wurtzite AlN with Sc on 33.3% of the cation sites, with the dopants filling adjacent basal planes in turn (stress-free, Al32Sc16N48 cell) was studied in r2SCAN+rVV10, where its mean Born effective charge of Sc, ⊥ c equals 3.19 e, its average Born effective charge of Sc, ∥ c equals 2.81 e, its mean Born effective charge of Al, ⊥ c equals 2.58 e, its average Born effective charge of Al, ∥ c equals 2.88 e, its mean Born effective charge of N, ⊥ c equals -2.78 e and its average Born effective charge of N, ∥ c equals -2.86 e. An O atom (bonded to 1 In and 2 Ga; 2.91 Å from the defect) at an O vacancy holding one H (charge -1; as H on metal; the missing O was bonded to 4 In; nearest metals Ga at 1.6 Å, In at 2.2 Å, In at 2.3 Å, In at 2.6 Å and In at 3.7 Å) in amorphous In-Ga-O with In:Ga = 3:1 was studied in LAK on r2SCAN geometries (remark: such values missed their lab check; a learned potential made the glass; it may ionize in a larger cell; metals trap two of the electrons, and in HSE06 such forms are almost never as stable as charge +1), where its NQCC C_Q for ¹⁷O equals 4.24 MHz. A P_Ga center in cubic GaAs (most favourable atomic arrangement for each defect charge) was studied in DD-r2SCAN (remark: the same atoms are lower as another defect), where its (+/0) donor level above the valence band equals 0.92 eV, its pressure dependence of the (+1/0) level above EV, d(ET − EV)/dP equals -20 meV/GPa and its pressure coefficient of EC − ε(+1/0) equals 134 meV/GPa. Within HSE06-D3(BJ)//r2SCAN+rVV10 with a CCSD(T) cluster correction, the etch step (*O)3SnF + H2O(g) → (*O)2SnF(OH)···*OH (H2O adding across the Sn-O back bond; Sn in place of the reacting Si atom) on hydroxylated α-cristobalite SiO2(101) (4.9 OH/nm², single silanols) (supercell cross-section 1.63 nm²) (remark: r2SCAN+rVV10 missed its lab check on barriers) is found to have an activation barrier relative to the adsorbed reactants of 0.81 eV, a relative TS energy (separated reactants = 0) of -0.06 eV and a back-reaction barrier of 0.48 eV.